{"compound": "tetragonal Co3FeGa2", "space_group": "P4/mmm", "system": "(110)-oriented surface, 4.0 Å thick film", "method": "PBEsol+SOC", "surface energy per unit area [J/m2]": 1.99}
{"compound": "tetragonal In6Ni", "space_group": "P4/mmm", "system": "Cd substitutional on In (site 3 of 3), site fraction 1/24", "method": "DFT-r2SCAN", "remark": "doubtful: the cells may differ in a second way, such as a distortion that only some of them made, so their differences needn't come from the stated change", "unit-cell parameter a [angstrom]": 4.443, "unit-cell edge length c [angstrom]": 8.283, "change in cell volume per atom [%]": 0.071}
{"compound": "BaSrCaLaTe4", "space_group": "P2/m", "method": "DFT-PBEsol", "enthalpy of formation [eV atom⁻¹]": -1.67}
{"compound": "tetragonal Au3Pd4Sn", "space_group": "I4/mmm", "system": "(100)-oriented surface, 8.4 Å thick film", "method": "DFT-PBEsol", "surface energy per unit area [J/m2]": 1.40}
{"compound": "Ba4N2HBr", "space_group": "R-3m", "method": "DFT-PBEsol", "me* [mₑ]": 0.72}
{"compound": "orthorhombic Al2As2In3P3", "space_group": "Imm2", "system": "(100)-oriented surface, 6.1 Å thick film", "method": "DFT-HSE06", "ionization potential (IP) [eV]": 5.50}
{"compound": "tetragonal GaLaO4Sr", "space_group": "I4mm", "method": "SevenNet-l3i5 (machine-learned potential)", "enthalpy of formation [eV atom⁻¹]": -2.72}
{"compound": "monoclinic Co2GeNi2Si3", "space_group": "Pm", "system": "neutral vacant Si site (next to 4 Co, 2 Ge and 2 Ni), 32-atom supercell", "method": "DFT-PBEsol", "density of states within about 0.4 eV of the Fermi energy [states/eV per atom]": 0.467}
{"compound": "Hf4TiS4Se6", "space_group": "P3m1", "system": "neutral Hf vacancy (site 3 of 4), 45-atom cell, from the pure elements", "method": "r2SCAN+D3(BJ)", "defect formation enthalpy ΔHf [eV]": 7.94}
{"compound": "tetragonal MgRu2Sc3", "space_group": "P4/mmm", "method": "optPBE-vdW", "calculated bandgap energy [eV]": 0.00}
{"compound": "orthorhombic CoFe2Ga4Hf2Ir4Ni3", "space_group": "Fmm2", "method": "DFT-PBEsol", "enthalpy of formation [eV atom⁻¹]": -0.47}
{"compound": "cubic IrSr2", "space_group": "Fm-3m", "system": "(110)-oriented surface, 12.6 Å thick film", "method": "DFT-PBEsol", "surface energy per unit area [J/m2]": 0.71}
{"compound": "monoclinic Al6As5Ga2Sb3", "space_group": "Cm", "system": "neutral vacant As site (site 3 of 5), relative to the pure elements, supercell of 32 atoms", "method": "DFT-r2SCAN", "defect formation enthalpy ΔHf [eV]": 4.07}
{"compound": "XA-type CoGaMn2", "system": "Mo substitutional on Mn (next to 4 Co and 4 Mn), site fraction 1/16", "method": "DFT-PBEsol", "remark": "doubtful", "density of states within about 0.4 eV of the Fermi energy [states/eV per atom]": 0.558, "spin polarisation in the vicinity of the Fermi level [%]": 54.22, "net spin magnetisation per cell [μ_B]": 15.14, "largest atomic spin magnetic moment [μ_B]": 2.668}
{"compound": "orthorhombic In2P4Sr3", "space_group": "Pnnm", "system": "(001)-oriented surface, 8.6 Å thick film", "method": "DFT-HSE06", "calculated direct band gap [eV]": 1.401}
{"compound": "cubic AlCuPtZr", "space_group": "F-43m", "system": "neutral vacant Cu site, 32-atom supercell", "method": "DFT-r2SCAN", "density of states within about 0.4 eV of the Fermi energy [states/eV per atom]": 0.413}
{"compound": "triclinic BaSiTe3", "space_group": "P-1", "system": "(001)-oriented surface, 7.9 Å thick film", "method": "DFT-r2SCAN", "ionization potential (IP) [eV]": 5.27}
{"compound": "monoclinic Al5As4InP2", "space_group": "Pm", "system": "Cd substitutional on In, site fraction 1/4", "method": "AK13", "remark": "doubtful: the moment doesn't fit the electron count, so bands are partly filled on this k-mesh", "calculated widest DOS gap near the Fermi level EF [eV]": 1.902, "calculated occupied-unoccupied gap [eV]": 0.000}
{"compound": "Ca2Cu3", "system": "(10-10) film, about 11 Å thick, with Sr for the outermost Ca", "method": "HISS", "workfunction [eV]": 2.84}
{"compound": "tetragonal AgBaIn6", "space_group": "P4/mmm", "system": "neutral Ba antisite on the In site (next to 2 Ag and 3 In), 32-atom supercell", "method": "r2SCAN+SOC", "density of states within about 0.4 eV of the Fermi energy [states/eV per atom]": 0.332}
{"compound": "tetragonal AlMoTaTi", "space_group": "P4mm", "system": "(110)-oriented surface, 11.5 Å thick film", "method": "DFT-r2SCAN", "density of states within about 0.2 eV of the Fermi energy [states/eV per atom]": 0.707}
{"compound": "orthorhombic PtPu2", "space_group": "Pnma", "system": "(001)-oriented surface, 4.6 Å thick film", "method": "DFT-PBEsol", "total magnetic moment per atom [Bohr magnetons per atom]": 3.80}
{"compound": "tetragonal Te2V3", "space_group": "I4/mmm", "system": "neutral vacant vanadium site (9-fold site), 25-atom supercell", "method": "SOGGA", "density of states within about 0.4 eV of the Fermi energy [states/eV per atom]": 0.802}
{"compound": "monoclinic BiO12Sb3W2", "space_group": "Cm", "method": "DFT-r2SCAN", "remark": "doubtful: it includes the strain energy of another functional's geometry", "enthalpy of formation [eV atom⁻¹]": -1.76}
{"compound": "monoclinic Nb2S5Se2Sn2Te", "space_group": "Cm", "method": "rev-vdW-DF2", "enthalpy of formation [eV atom⁻¹]": -0.65}
{"compound": "trigonal CdMgO6Zn4", "space_group": "P3", "system": "neutral vacant Zn site (site 2 of 2), 36-atom supercell", "method": "DFT (LDA)", "net spin magnetisation per cell [μ_B]": 1.907, "largest atomic spin magnetic moment [μ_B]": 0.176}
{"compound": "rock-salt HNa", "system": "(001)-oriented surface, 14.3 Å thick film", "method": "HSE06@PBE", "ionization potential (IP) [eV]": 4.92}
{"compound": "tetragonal CoFe3Ni12", "space_group": "P4/mmm", "system": "Cu substitutional on Ni (site 1 of 5), 8.33% Cu doping", "method": "DFT-r2SCAN", "remark": "doubtful", "unit-cell edge length c [angstrom]": 13.90}
{"compound": "hexagonal AgAl2PtTi2", "space_group": "P-6m2", "system": "(11-20)-oriented surface, 8.8 Å thick film", "method": "DFT-r2SCAN", "calculated bandgap energy [eV]": 0.00}
{"compound": "3R-CuInO2", "system": "Mn substitutional on Cu, site fraction 1/7", "method": "mBJ", "remark": "doubtful: the moment doesn't fit the electron count, so bands are partly filled on this k-mesh", "net spin magnetisation per cell [μ_B]": 4.519, "largest atomic spin magnetic moment [μ_B]": 4.104}
{"compound": "SnHgS2", "space_group": "P-3m1", "method": "DFT-r2SCAN", "enthalpy of formation [eV atom⁻¹]": -0.36}
{"compound": "tetragonal FeHf2PtSb2", "space_group": "I-42d", "system": "(110)-oriented surface, 4.4 Å thick film", "method": "vdW-DF-cx", "ionization potential (IP) [eV]": 3.80}